Formula	Symmetry	Functional	Result
Au2CeCs2Se4	C2/m	r2SCAN+rVV10	formation energy -1.2 eV/atom
BiClSb	C2/m	r2SCAN+rVV10	electron mass within layers 0.21 m_e; electron density of states mass 0.41 m_e; effective density of conduction states at 300 K 6.6e+18 per cm³; distance to the next conduction band 0.75 eV; hole mass 0.28 m_e; hole mass within layers 0.21 m_e
SrIn(BF4)F2	P1	r2SCAN+rVV10	elastic constant (C11) 42.9 GPa; elastic constant (C12) 11.4 GPa; elastic constant (C13) 11.7 GPa; elastic constant (C22) 38.0 GPa; elastic constant (C23) 12.0 GPa; elastic constant (C33) 18.1 GPa
MnSiTa	P-62m	r2SCAN	shear modulus 113 GPa; Young's modulus 276 GPa; Poisson ratio 0.23; density 10.4 g/cm³; hydrostatic bulk modulus 170 GPa; universal anisotropy index 1.0
MnO6Sn2	P4_2/mnm	r2SCAN+U	effective density of valence states at 300 K 2.5e+19 per cm³; distance to the next valence band of its spin 0.35 eV; distance to the valence top of the other spin 0.11 eV
AsCoO4	Imma	HSE06	computed least direct gap 4.53 eV; computed band gap with spin-orbit coupling 4.19 eV
Ca2FeZnN	P4/mmm	r2SCAN	net magnetic moment 0.0 μB/atom
Sc2PtGa3	P3m1	r2SCAN	mean Bader basin volume (Sc) 11.4 Å³; mean Bader basin volume (Pt) 26.4 Å³; mean Bader basin volume (Ga) 19.5 Å³